Calculated properties

formula & symmetry & system & functional & remark & result \\
\hline
ZrMoSi2C4 & P3m1 & - & HISS & - & theoretical band gap 0.00 eV \\
tetragonal AgC2Rb & P42/mmc, no. 131 & - & r2SCAN & - & bulk elastic modulus 26 GPa \\
trigonal Mo3Se4Te2 & P3m1, no. 156 & - & r²SCAN+D3(BJ) & - & theoretical band gap 0.62 eV \\
Ta2FeIr2CoAl2 & P-4m2 & - & MACE-MPA-0 (machine-learned potential) & doubtful: it relaxed to a cell whose proportions differ from the given one's by over 8% & minimum optical phonon frequency ω_min at the Γ point (imaginary modes negative) 90.26 cm⁻¹ \\
tetragonal CoIn3Ni4 & P4/mmm, no. 123 & - & PET-OMat-S (machine-learned potential) & - & atomic volume 14.4 Å3/atom \\
monoclinic Au2Ba2Zn & C2/m, no. 12 & -0.8% (001) biaxial strain & WC & - & theoretical band gap 0.00 eV \\
rhombohedral GePb4S2Se3 & R-3m, no. 166 & -1% (11-20) biaxial strain & PBEsol & - & atomic volume 25.5 Å3/atom \\
TaCoRuAl5 & Pmm2 & - & PBEsol & - & minimum optical phonon frequency ω_min at the Γ point (imaginary modes negative) 60.09 cm⁻¹ \\
IrCo8 & I4/mmm & at 4 GPa & r2SCAN & - & theoretical band gap 0.00 eV \\
tetragonal Cl2O & I41/amd, no. 141 & under 0.5 GPa pressure & HSE06+BSE & - & Eb (lowest direct exciton) 1.530 eV \\
rhombohedral TaTi3V6W2 & R-3m, no. 166 & R-3m configuration, 12% heteroatomic pairs & r2SCAN & - & atomic volume 15.4 Å3/atom \\
cubic iron disilicide (FeSi2) & Fm-3m, no. 225 & - & PBEsol & - & density of electronic states g(E) within roughly 0.2 eV on either side of the Fermi level 0.861 states/eV per atom; average electron speed at the Fermi level 4.213 10⁵ m/s \\
triclinic Br22C10 & P-1, no. 2 & - & HSE06+D3(BJ) & - & density of electronic states g(E) within roughly 0.4 eV on either side of the Fermi level 0.155 states/eV per atom \\
monoclinic Co3Ni4Pt & P2/m, no. 10 & - & r2SCAN & - & magnetic moment 1.11 Bohr magnetons per atom \\
tetragonal BiNiPd6 & P4/mmm, no. 123 & +1% uniaxial deformation along [001] & r2SCAN & doubtful & atomic orbital magnetic moment (most magnetic element) 0.062 μB; strain-induced change in total energy 0.285 meV atom⁻¹; uniaxial stress σ (positive in tension) 0.573 GPa \\
Zr2CrMnCo2 & Cmcm & +1.5% biaxial strain in the (100) plane & HSEsol & - & magnetic moment 1.15 Bohr magnetons per atom \\